Simulation summary

compound & symmetry & case & functional & remark & result & measured \\
\hline
antiperovskite Fe$_3$GaC & - & spins ferromagnetic & DFT-PBEsol & - & near-Fermi-level density of states (DOS, window half-width ≈ 0.4 eV) 0.942 states/eV per atom; spin polarization near the Fermi level -39.50 %; largest on-site spin moment 1.090 μ_B & - \\
MnFePtPd & P4mm & - & r2SCAN+rVV10 & not the ground state & magnetization M 1.97 μB/atom & - \\
W$_3$NbS$_4$Te$_4$ & Pm & -1.2% biaxial strain in the (010) plane & r2SCAN+D3(BJ) & - & cell parameter a 6.058 Å; b-axis lattice constant 3.317 Å; c-axis length 13.20 Å; ρ 8.032 g/cm3; average nearest-neighbor distance 2.533 Å; minimum first-shell distance around Nb 2.411 Å & - \\
wurtzite AlP & P63mc & - & DFT-r2SCAN & - & elastic-constant Debye temperature T$_D$ 559.5 K & AlP (F-43m): Debye temperature 687 K (300 K) \\
Zr$_2$VWSe$_8$ & - & freestanding sheet, +3.6% biaxial strain in its plane & DFT-PBE & not the ground state & vacuum work function 5.31 eV & - \\
HfVSe4 & P-3m1 & -1% biaxial strain in the (0001) plane & PBE+D3(BJ) & - & calculated band gap E$_g$ 0.00 eV & - \\
thallium bismuth disulfide & R$\bar{3}$m & +0.75% biaxial strain in the (0001) plane & DFT-PBE & without LO-TO splitting & highest optical phonon frequency at Γ 229 cm-1 & - \\
TiNbO4 & Cmmm & - & DFT-PBEsol & - & V/N 11.0 Å3/atom & - \\
sodium monoxide & Pn$\bar{3}$m & - & DFT-HSE06 & - & calculated E$_g$^dir 1.755 eV & - \\
VW & Cmmm & -4.5% biaxial strain in the (001) plane & CHGNet 0.3.0 (machine-learned potential) & - & V/N 14.4 Å3/atom & - \\
calcite-type cadmium(II) carbonate & - & - & PBE0 & - & calculated E$_g$^dir 6.421 eV & - \\
ordered Hf$_{0.5}$Ti$_{0.5}$O$_2$ & I$\bar{4}$m2 & +2.25% shear strain between [110] and [001] & DFT-PBE & doubtful: the cells may differ in a second way, such as a distortion that only some of them made, so their differences needn't come from the stated change & static dielectric constant κ 48.5 & unstrained Hf0.5Ti0.5O2 (Pbcn): static permittivity 33.3 (ceramic, quenched (high) form) \\